| formula | method | TO phonon at Γ [cm⁻¹] | lab value |
|---|---|---|---|
| rock-salt KCl | r²SCAN+rVV10 | 155 | zone-centre TO phonon 144 cm⁻¹ (298 K, infrared absorption) |